Relaxed structures from a DFT study of these cases:
- an In dangling bond (backed by two P and one O) with added OH near the interface of Al2O3 on In-terminated InP(001)
- an In dangling bond (backed by two P and one O) near the interface of Al2O3 on In-terminated InP(001)

They can include metastable forms and reference structures, such as a clean host or a free molecule. Learned potentials proposed many of the starting structures, and made any amorphous part.

A periodic cell (Al58H2In56O99P48), relaxed in HSE06:
263
Lattice="11.8136 0 0 0 11.8136 0 0.3338 0.4991 31.6408" pbc="T T T"
In 6.438 5.72 0.001
In 0.49 0.097 0.106
O 7.776 10.903 0.148
In 9.015 3.08 0.16
In 11.427 6.481 0.225
In 5.886 0.282 0.347
In 2.785 3.165 0.357
In 8.822 9.299 0.904
In 2.967 9.134 1
P 4.53 4.701 1.525
P 7.468 1.775 1.71
P 10.332 4.687 1.679
P 7.31 7.471 1.776
P 1.504 1.63 1.895
P 1.378 7.463 1.851
P 10.616 10.76 1.875
P 4.592 10.666 2.03
In 5.951 3.259 3.131
In 8.971 0.322 3.215
In 11.824 3.213 3.198
In 3.064 6.054 3.181
In 8.861 6.093 3.253
In 0.046 9.124 3.336
In 3.006 0.277 3.42
In 5.975 9.007 3.357
P 4.555 1.786 4.736
P 1.555 4.631 4.684
P 7.391 4.65 4.742
P 10.364 7.585 4.722
P 7.508 10.573 4.689
P 10.376 1.785 4.759
P 4.423 7.573 4.753
P 1.547 10.554 4.826
In 6.004 0.23 6.169
In 11.848 0.266 6.208
In 3.02 3.192 6.208
In 8.885 3.208 6.232
In 0.077 6.127 6.167
In 5.946 6.135 6.22
In 8.928 9.095 6.204
In 3.009 9.075 6.268
P 1.538 1.72 7.683
P 7.438 1.701 7.701
P 4.476 4.665 7.7
P 10.399 4.678 7.675
P 1.516 7.596 7.701
P 7.431 7.63 7.676
P 4.513 10.583 7.676
P 10.39 10.577 7.683
In 3.014 0.234 9.148
In 8.925 6.16 9.143
In 8.921 0.23 9.169
In 5.959 3.189 9.161
In 11.866 3.192 9.154
In 3.004 6.134 9.17
In 5.964 9.101 9.164
In 11.856 9.095 9.156
P 4.477 1.72 10.633
P 10.404 1.706 10.641
P 1.509 4.683 10.64
P 7.448 4.683 10.62
P 4.496 7.601 10.636
P 10.395 7.616 10.646
P 1.513 10.582 10.624
P 7.443 10.567 10.644
In 11.863 0.228 12.144
In 5.984 0.265 12.095
In 2.989 3.204 12.086
In 8.934 3.215 12.085
In 5.989 6.146 12.13
In 11.861 6.146 12.146
In 2.97 9.064 12.057
In 8.909 9.078 12.112
P 4.464 10.547 13.467
P 1.503 1.776 13.585
P 7.459 1.768 13.559
P 4.483 4.654 13.57
P 10.396 4.65 13.623
P 1.518 7.641 13.619
P 7.492 7.587 13.635
P 10.351 10.554 13.605
In 3.034 0.245 14.906
In 8.909 0.289 15.049
In 3.003 6.115 15.035
In 5.982 9.168 14.955
In 5.94 3.178 15.061
In 11.767 9.038 15.108
In 11.84 3.198 15.157
In 8.953 6.08 15.161
P 4.633 1.478 16.446
P 4.603 7.584 16.429
P 1.412 10.741 16.369
P 7.276 10.761 16.455
P 10.392 1.655 16.629
P 7.423 4.581 16.625
P 1.564 4.696 16.582
P 10.491 7.455 16.724
In 2.956 9.105 17.44
In 8.8 9.105 17.527
In 3.031 2.928 17.655
In 6.307 6.427 17.96
In 8.816 2.973 18.147
In 0.302 0.446 18.152
In 6.033 0.337 18.448
O 1.48 7.944 18.36
In 0.479 6.155 18.456
O 7.28 8.1 18.59
O 1.485 2.028 18.776
O 7.749 1.395 19.138
O 4.402 3.308 19.16
H 9.581 4.029 19.279
O 2.682 10.119 19.301
O 8.611 10.214 19.344
O 4.306 0.666 19.749
O 3.328 5.972 19.681
Al 1.305 8.989 19.748
O 5.625 10.244 19.807
O 0.655 4.582 19.905
Al 7.122 9.28 19.913
Al 4.55 4.809 20.008
O 6.023 5.814 19.959
O 11.419 9.339 20.009
O 11.492 11.784 20.063
Al 1.085 2.906 20.239
Al 10.076 10.633 20.317
Al 3.963 10.831 20.318
O 11.691 6.928 20.617
Al 4.348 2.219 20.74
Al 7.928 1.409 20.95
O 11.375 2.452 21.014
O 6.217 2.172 21.119
O 2.234 8.312 21.104
O 2.556 2.916 21.23
Al 3.035 6.785 21.157
O 9.49 0.431 21.325
Al 0.391 5.48 21.392
O 7.117 8.213 21.377
Al 6.153 6.696 21.534
Al 10.937 8.32 21.497
O 4.708 3.998 21.591
O 9.53 9.514 21.589
O 8.497 3.045 21.692
Al 11.333 0.771 21.77
O 3.14 10.638 21.978
Al 10.218 3.241 22.138
Al 6.658 3.66 22.121
O 2.054 5.626 22.137
O 4.494 6.883 22.142
O 7.271 11.954 22.137
O 4.243 1.154 22.329
O 10.873 4.875 22.4
O 1.191 0.893 22.535
O 6.875 5.424 22.548
Al 3.013 4.058 22.595
O 9.828 7.369 22.637
Al 2.12 9.242 22.627
Al 8.433 8.547 22.672
O 0.303 9.03 22.683
Al 5.917 1.064 22.803
Al 8.914 11.509 23.006
Al 2.811 12.131 22.971
O 10.81 11.441 23.183
O 10.916 2.307 23.469
O 6.46 2.662 23.567
Al 10.194 6.004 23.656
O 1.559 3.707 23.771
O 2.843 8.083 23.784
O 8.5 9.964 23.843
Al 0.962 2.025 23.942
O 4.092 4.728 23.879
Al 3.768 6.543 23.98
O 7.566 7.689 24.021
Al 11.725 10.201 23.973
O 8.78 1.088 24.17
Al 7.177 6 24.247
O 1.738 10.307 24.232
O 2.738 1.216 24.518
O 8.875 5.181 24.456
O 6.099 0.427 24.569
O 11.657 6.333 24.62
Al 7.277 1.728 24.796
Al 1.13 5.084 24.88
O 5.26 6.827 24.872
Al 10.223 1.656 25.126
Al 2.348 8.949 25.247
Al 8.13 8.948 25.283
O 12.008 1.413 25.406
Al 4.979 4.557 25.396
O 6.721 4.756 25.425
O 2.562 5.939 25.395
O 10.949 9.557 25.414
O 6.315 9.561 25.575
O 9.398 7.586 25.771
Al 8.459 4.137 25.924
Al 11.311 7.749 25.89
Al 3.647 1.388 26.025
O 10.163 3.333 26.021
Al 6.048 11.241 26.036
O 4.567 2.952 26.14
Al 5.362 8.162 26.056
O 7.785 2.498 26.234
O 1.195 8.299 26.383
O 3.68 8.742 26.36
O 9.697 0.48 26.522
O 1 4.274 26.467
O 4.539 11.829 26.719
O 8.544 9.738 26.879
Al 10.227 10.524 26.88
Al 0.702 0.969 26.985
O 4.451 5.31 27.021
Al 2.568 5.081 27.162
O 11.045 6.542 27.242
O 12.031 11.168 27.235
O 2.349 1.426 27.27
Al 11.384 3.602 27.281
Al 9.279 6.665 27.266
O 6.516 7.458 27.25
O 6.901 12.093 27.38
O 8.589 5.072 27.459
Al 8.384 1.298 27.608
Al 2.555 8.075 27.746
Al 4.765 3.634 27.887
O 11.537 1.999 28.066
O 1.881 6.422 28.126
Al 7.612 8.908 28.246
Al 5.515 6.326 28.27
O 3.034 3.768 28.376
O 10.766 9.453 28.421
O 4.115 7.537 28.534
Al 5.356 12.127 28.501
Al 12.046 6.148 28.608
O 6.023 9.699 28.591
O 4.847 2.072 28.675
O 6.104 4.62 28.662
O 8.791 7.52 28.671
O 8.508 2.699 28.752
Al 0.38 10.369 28.769
Al 3.017 1.858 28.894
Al 7.84 4.27 28.926
O 11.689 4.431 28.864
O 1.956 9.507 28.853
O 9.185 12.169 29.082
O 3.647 11.901 29.262
Al 10.66 1.229 29.437
Al 5.137 8.556 29.553
Al 9.951 8.458 29.679
O 8.418 9.601 29.754
O 6.08 7.096 29.931
O 11.426 7.136 29.851
O 11.795 11.717 29.9
Al 2.992 10.485 29.956
Al 7.995 11.268 30.043
O 6.401 12.049 29.98
O 1.816 2.132 30.191
Al 0.631 3.477 30.203
H 4.941 2.377 30.432
O 8.104 4.841 30.63
O 10.939 2.489 30.736
O 4.141 9.365 30.703
O 1.41 4.643 31.237
O 4.768 2.375 31.393
O 10.321 8.547 31.425
O 2.111 10.839 31.423

A periodic cell (Al58H2In56O99P48), relaxed in HSE06:
263
Lattice="11.8136 0 0 0 11.8136 0 0.3338 0.4991 31.6408" pbc="T T T"
In 8.985 3.07 0.185
In 11.514 6.258 0.177
O 7.771 10.852 0.152
In 2.63 3.039 0.316
In 0.288 11.68 0.298
In 5.91 0.22 0.378
In 8.716 9.139 0.818
In 2.961 9.067 0.99
P 4.439 4.57 1.447
P 7.442 1.744 1.719
P 10.269 4.648 1.731
P 1.363 7.394 1.826
P 7.204 7.381 1.79
P 1.349 1.554 1.903
P 10.465 10.568 1.941
P 4.574 10.593 2.047
In 5.877 3.196 3.12
In 3.016 5.959 3.144
In 8.89 0.25 3.234
In 11.718 3.147 3.237
In 8.79 6.045 3.265
In 2.948 0.223 3.37
In 5.905 8.928 3.39
In 11.834 8.995 3.356
P 4.489 1.719 4.721
P 1.502 4.559 4.676
P 7.321 4.585 4.739
P 10.31 7.506 4.745
P 7.445 10.499 4.708
P 10.3 1.699 4.786
P 4.359 7.47 4.756
P 1.502 10.492 4.803
In 5.942 0.172 6.168
In 11.809 0.193 6.207
In 2.973 3.134 6.204
In 8.816 3.148 6.238
In 5.897 6.069 6.233
In 11.849 6.053 6.175
In 8.89 9.04 6.217
In 2.959 9.008 6.252
P 7.377 1.642 7.707
P 1.495 1.661 7.68
P 4.426 4.603 7.709
P 10.349 4.612 7.676
P 1.47 7.54 7.7
P 7.388 7.573 7.679
P 4.46 10.518 7.67
P 10.352 10.522 7.694
In 2.977 0.184 9.146
In 8.89 6.112 9.143
In 8.883 0.185 9.169
In 5.918 3.141 9.172
In 11.829 3.139 9.153
In 2.967 6.089 9.171
In 11.823 9.045 9.161
In 5.928 9.055 9.162
P 4.438 1.671 10.637
P 10.368 1.661 10.643
P 1.472 4.639 10.638
P 7.413 4.64 10.621
P 4.462 7.558 10.637
P 10.361 7.569 10.648
P 1.48 10.538 10.626
P 7.407 10.524 10.644
In 5.96 0.232 12.098
In 11.839 0.193 12.145
In 2.962 3.171 12.085
In 8.911 3.183 12.085
In 5.965 6.114 12.131
In 11.837 6.111 12.148
In 2.948 9.033 12.059
In 8.885 9.045 12.11
P 4.441 10.518 13.472
P 1.479 1.746 13.584
P 7.437 1.739 13.559
P 4.46 4.623 13.569
P 10.374 4.62 13.625
P 1.496 7.612 13.619
P 7.47 7.558 13.635
P 10.328 10.523 13.604
In 3.021 12.043 14.908
In 8.9 0.271 15.048
In 2.992 6.096 15.033
In 5.975 9.152 14.956
In 5.927 3.159 15.062
In 11.757 9.021 15.107
In 11.83 3.179 15.159
In 8.938 6.059 15.16
P 4.622 1.462 16.448
P 4.595 7.57 16.425
P 1.396 10.731 16.369
P 7.268 10.75 16.455
P 10.383 1.639 16.631
P 7.407 4.57 16.627
P 1.554 4.684 16.581
P 10.478 7.441 16.722
In 2.957 9.104 17.43
In 8.804 9.107 17.529
In 3.038 2.93 17.658
In 6.309 6.435 17.957
In 8.815 2.972 18.143
In 0.307 0.452 18.157
In 0.467 6.163 18.441
O 1.481 7.945 18.354
In 6.039 0.341 18.451
O 7.28 8.109 18.592
O 1.488 2.036 18.778
O 7.752 1.4 19.144
O 4.416 3.319 19.155
H 9.591 4.032 19.263
O 2.691 10.128 19.289
O 8.621 10.225 19.342
O 3.356 5.99 19.668
Al 1.309 8.997 19.737
O 4.313 0.682 19.754
O 5.634 10.261 19.804
O 0.666 4.602 19.898
Al 7.131 9.295 19.912
Al 4.569 4.821 20.001
O 6.046 5.822 19.957
O 11.426 9.361 20
O 11.504 11.805 20.073
Al 1.096 2.927 20.238
Al 10.084 10.659 20.318
Al 3.967 10.845 20.311
O 11.704 6.955 20.614
Al 4.359 2.234 20.744
Al 7.935 1.429 20.957
O 11.388 2.476 21.017
O 6.229 2.192 21.126
Al 3.054 6.806 21.139
O 2.245 8.329 21.093
O 2.57 2.941 21.224
O 9.499 0.456 21.329
Al 0.408 5.506 21.383
O 7.136 8.236 21.379
Al 6.174 6.717 21.525
Al 10.951 8.348 21.495
O 4.725 4.019 21.587
O 9.548 9.544 21.593
O 8.511 3.069 21.694
Al 11.349 0.797 21.776
O 3.153 10.661 21.967
Al 10.233 3.267 22.141
Al 6.674 3.684 22.122
O 2.072 5.651 22.122
O 4.512 6.914 22.124
O 7.281 11.981 22.156
O 4.252 1.176 22.341
O 10.895 4.901 22.397
O 1.211 0.92 22.545
O 6.898 5.451 22.546
Al 3.033 4.087 22.585
O 9.845 7.399 22.631
Al 2.136 9.268 22.61
Al 8.453 8.581 22.677
O 0.32 9.066 22.68
Al 5.925 1.091 22.818
Al 8.929 11.543 23.015
Al 2.824 12.142 22.99
O 10.826 11.478 23.189
O 10.936 2.335 23.473
O 6.475 2.692 23.572
Al 10.226 6.039 23.648
O 1.585 3.736 23.768
O 2.869 8.122 23.769
Al 0.988 2.055 23.948
O 4.117 4.772 23.859
O 8.529 9.998 23.851
Al 3.801 6.586 23.959
O 7.594 7.728 24.028
Al 11.751 10.242 23.97
O 8.794 1.119 24.182
Al 7.213 6.038 24.239
O 1.771 10.352 24.214
O 2.761 1.236 24.537
O 8.911 5.218 24.451
O 6.101 0.465 24.593
O 11.692 6.38 24.599
Al 7.289 1.762 24.808
O 5.294 6.871 24.847
Al 1.156 5.123 24.864
Al 10.247 1.684 25.128
Al 2.389 8.994 25.231
Al 8.164 8.988 25.295
O 12.034 1.448 25.416
Al 5.019 4.597 25.362
O 6.759 4.791 25.409
O 2.59 5.982 25.371
O 10.988 9.608 25.423
O 6.354 9.605 25.59
O 9.436 7.629 25.759
Al 8.492 4.168 25.914
Al 11.35 7.798 25.872
Al 3.681 1.432 26.04
O 10.193 3.36 26.013
Al 5.405 8.194 26.045
O 4.602 3 26.101
Al 6.061 11.278 26.065
O 7.809 2.535 26.241
O 3.724 8.791 26.339
O 1.236 8.354 26.37
O 9.727 0.514 26.531
O 1.026 4.329 26.457
O 4.553 11.862 26.761
O 8.593 9.765 26.9
Al 10.265 10.56 26.902
Al 0.736 1.016 26.997
O 4.51 5.376 26.978
Al 2.621 5.153 27.116
O 11.087 6.589 27.213
Al 9.321 6.693 27.245
O 6.572 7.49 27.233
O 2.377 1.489 27.287
Al 11.414 3.64 27.268
O 12.052 11.222 27.267
O 8.639 5.098 27.449
O 6.924 12.139 27.39
Al 8.416 1.325 27.609
Al 2.6 8.142 27.735
Al 4.828 3.699 27.844
O 11.578 2.046 28.085
O 1.934 6.481 28.096
Al 5.561 6.371 28.248
O 3.096 3.863 28.314
Al 7.681 8.915 28.268
O 4.162 7.595 28.509
O 10.816 9.483 28.455
Al 5.381 12.241 28.521
O 4.872 2.143 28.607
O 6.16 4.668 28.625
Al 12.099 6.192 28.562
O 6.113 9.705 28.634
O 8.577 2.724 28.745
O 8.851 7.528 28.669
O 11.693 4.489 28.841
O 2.011 9.591 28.843
Al 0.416 10.419 28.795
Al 3.06 2.03 28.872
Al 7.883 4.289 28.912
O 9.211 12.181 29.091
Al 10.668 1.279 29.44
O 3.668 12.033 29.37
Al 5.175 8.588 29.561
Al 10.03 8.428 29.697
O 11.522 7.174 29.825
O 8.491 9.6 29.791
O 6.09 7.106 29.934
O 11.829 11.78 29.936
Al 3.017 10.564 29.981
Al 8.013 11.266 30.035
O 6.433 12.082 29.982
O 1.935 2.412 30.215
Al 0.564 3.56 30.223
O 8.094 4.824 30.634
O 10.918 2.535 30.735
O 4.166 9.417 30.692
H 4.057 1.342 31.009
O 1.224 4.777 31.302
O 10.31 8.398 31.456
O 2.102 10.83 31.454
O 4.485 1.977 31.604
In 6.71 6.153 31.631
